* boron diffusion via Si¹⁺–Si¹⁺–O in model A of the Si(110)/SiO2 interface (entry 29, d(Si–Si) = 2.38 Å, ∠Si–O–Si = 143°): hybrid DFT (HSE06) defect formation energy relative to the atom in c-Si 2.40 eV, E_final − E_initial for the jump -0.150 eV, hopping barrier 1.28 eV
* Si(II)-O-Si(III) migration pathway for silicon at the SiO2/Si(110) interface strained by -0.1% (model D, across 12, Si-O-Si = 134°): HSE06 (CP2K, on relaxed structures, arrangements: 3, test path: True) hopping barrier 1.27 eV
* Ru (21-30) grain boundary (structure 2): LDA (CP2K, unrelaxed, basis: double-ζ polarised, mesh ang: 28, reach ang: 12, transmission mesh ang: 130) area-specific resistance (ASR) 1.053 fΩ m²
* adsorbed oxygen on a single-layer Ru skin on Rh(111) (slab strained by +0.7%): the mean of r2SCAN and BEEF-vdW adsorption energy E_ads of O at 1/4 monolayer -2.91 eV, O adsorption energy (θ = 1/4 → 1/2 ML) -2.39 eV, adsorption energy E_ads of the O added between 1/2 and 1 ML -1.80 eV, change in work function at a coverage of 1/4 monolayer 0.20 eV, perpendicular O vibrational frequency at 1/4 ML 486 cm^-1, energy change on swapping the surface and subsurface layers under oxygen 0.11 eV atom⁻¹
* As_Ge in the amorphous layer of the a-Ti0.50(Si,Ge)0.50/Si0.5Ge0.5 contact (sample 9, site 8, neighbors: 6 Ti + 1 Ge): DFT (r2SCAN) excess volume introduced by the dopant 2.88 Å3, residual ΔE after dopant removal 2e-05 eV, absolute residual ΔV after dopant removal 0.55 Å3
* S-doped Mo Σ5(310) GB (loose-site substitution, 2× cell): r2SCAN (our DFT code, on a learned potential's structure, mesh ang: 32) E_seg per defect -1.86 eV
* O2 interacting with the +2%-strained Pt(111) slab carrying 3/4 ML of chemisorbed oxygen: r2SCAN (VASP) O2 dissociation barrier 1.37 eV, O2 dissociative chemisorption energy 0.48 eV, work function of the surface before the arrival of O2 6.40 eV
* P-doped a-Ti0.33Si0.67/Si contact (sample 3, dopant on Si site 1 in plane 3, with 4 Si neighbors): r2SCAN (VASP, unrelaxed, k points: 2) E_seg relative to the bulk -0.41 eV, ΦBn shift -0.810 eV